Calculated properties

LaTaGe in P4/nmm, (100) surface, 8.1 Å film
functional: GGA-PBEsol
electronic density of states near the Fermi level (within about 0.2 eV): 0.892 states/eV per atom

Ir$_{5}$Cr in Cmmm, No. 65
functional: HSE
electronic density of states near the Fermi level (within about 0.2 eV): 0.528 states/eV per atom
spin polarization ratio near the Fermi energy: 31.38 %
maximum local spin moment: 2.789 Bohr magnetons

Ta2Mo in P4/nmm
functional: GGA-PBEsol
electronic density of states near the Fermi level (within about 0.2 eV): 0.890 states/eV per atom
modulus of rigidity (Hill average): 77.92 GPa
polycrystalline Young's modulus (Hill): 209.9 GPa
stiffness matrix element C11: 346.3 GPa
stiffness matrix element C12: 174.0 GPa
stiffness matrix element C13: 176.1 GPa

Ni$_{5}$Mn, (10$\bar{1}$0)-oriented slab, ~7 Å thick ({11-20} of the parent hexagonal lattice), outermost Ni replaced by Pd
functional: GGA-PBEsol
electronic density of states near the Fermi level (within about 0.2 eV): 1.421 states/eV per atom
spin polarization ratio near the Fermi energy: -33.30 %
maximum local spin moment: 3.376 Bohr magnetons

Ni$_{3}$W in P6$_{3}$/mmc, No. 194, (10$\bar{1}$0)-oriented surface, 8.7 Å thick film
functional: r²SCAN
electronic density of states near the Fermi level (within about 0.2 eV): 0.706 states/eV per atom

Sr$_{4}$Sb$_{2}$N, (100)-oriented slab, thickness ≈ 10 Å, indices referred to the ordered cell, Bi substituted for the outermost Sb
functional: HSEsol+SOC
electronic density of states near the Fermi level (within about 0.2 eV): 0.555 states/eV per atom

La$_{2}$Mg$_{5}$Ca in I4/mmm, No. 139, (100)-oriented surface, 12.4 Å thick film
functional: mTASK
electronic density of states near the Fermi level (within about 0.2 eV): 0.578 states/eV per atom

Ni$_{5}$PdFe$_{4}$ in Pmmm, No. 47, (110)-oriented surface, 8.2 Å thick film
functional: LDA
electronic density of states near the Fermi level (within about 0.2 eV): 1.001 states/eV per atom
spin polarization ratio near the Fermi energy: -59.73 %
maximum local spin moment: 2.849 Bohr magnetons